Computed values

Within HSE06 ΔSCF on r²SCAN geometries, an As–vacancy defect pair (As_N–V_Ga) in hexagonal GaN (charge -3, atom: Ga with 3 N at 1.97 to 1.98 Å and 1 As at 2.32 Å, 2.3 Å from the defect) (remark: such values missed their lab check, which had only other elements) is found to have a core-level Ga 2p binding-energy shift (relative to the perfect crystal) of -1.52 eV.
Within r²SCAN+rVV10, the antipolar Pbca phase of Hf0.5Zr0.5O2 with Na substituted on 6.25% of the cation sites and 4.69% of the O sites vacant for charge compensation (stress-free, one quasi-random Hf15Zr15Na2O61 cell) is found to have an effective coordination number of Na of 5.3, a mean bond length of Na of 2.332 Å, an effective coordination number of Hf of 6.6, a mean bond length of Hf of 2.122 Å, an effective coordination number of Zr of 6.4 and a mean bond length of Zr of 2.134 Å.
Within DFT (r2SCAN), BAs in F-43m (in shear on (001) along [100], other stresses relaxed) is found to have a strain energy (at 38.5% shear strain) of 778.1 meV/atom, a strain energy (at 40.2% shear strain) of 834.6 meV/atom and a strain energy (at 42% shear strain) of 892.1 meV/atom.
C on O's site next to Sn on Hf's site in monoclinic HfO2 in P21/c (on the O site with 3 Hf neighbours at a mean 2.08 Å, net spin 0 μB at charge +2 and 1 μB at charge +1, in a metastable form at charge +2) was studied in DFT (r2SCAN) (remark: one charge is never the lowest (negative U); this method missed its lab check), where its transition level above valence band (+2/+1) equals 1.52 eV and its transition level below conduction band (+2/+1) equals 3.06 eV.
Within r²SCAN+rVV10, the band of the Mo-C stretch of C bonded to Mo and O (mixed with the torsion of NH2 bonded to Si; the lower in wavenumber of 2 such; one mode per cell) at the reacting site after the step Mo(CO)6 → Mo(CO)5* + CO on β-Si3N4(0001) functionalized with NH2 at 6.0/nm² and NH at 6.0/nm² (1.5 nm² cell) (remark: such values missed their lab check in r2SCAN+rVV10; the product may have lower forms; less sure, as it couples to atoms that were held) is found to have a harmonic wavenumber of 424 cm-1 and a harmonic wavenumber with D in place of H of 424 cm-1.
Within DFT (LDA), tetragonal HfO2:Sr,W (P42/nmc, 3.12% Sr and 3.12% W relative to all cations) (stress-free, one quasi-random Hf30SrWO64 cell) (remark: not checked against measurements; the tetragonal cell is distorted, and is tetragonal only on average) is found to have a shortest edge of the pseudocubic cell of 5.039 Å, a middle edge of the pseudocubic cell of 5.048 Å and a longest edge of the pseudocubic cell of 5.093 Å.
La on Al's site next to Si on Al's site in alpha-Al2O3 in R-3c (charge 0, spin 1/2, about C1 symmetry, nucleus: O with 1 Si at 1.72 Å and 3 Al at 1.92 to 2.09 Å, 1.72 Å from the atom with the most spin) was studied in r²SCAN on HSE06 geometries (remark: this charge is never the stable one; in a test radical the isotropic part was over 25% off the all-electron value), where its isotropic ¹⁷O hyperfine coupling a equals -64.3 MHz and its axial ¹⁷O hyperfine coupling b (A∥ = a + 2b) equals -6.47 MHz.
A F–Nb defect pair (F_O–Nb_Zr) in monoclinic ZrO2 (charge +1, spin 1/2, on the O site with 3 Zr at a mean 2.09 Å, about C1 symmetry, nucleus: F with 2 Zr at 2.15 to 2.28 Å and 1 Nb at 2.23 Å, part of the defect, 2.23 Å from the atom with the most spin) was studied in DD-PBE0 on HSE06 geometries, where its isotropic ¹⁹F hyperfine coupling a equals 5.31 MHz, its axial ¹⁹F hyperfine coupling b (A∥ = a + 2b) equals 22.5 MHz and its net spin on the atom (in its Voronoi cell) equals 0.034 electrons.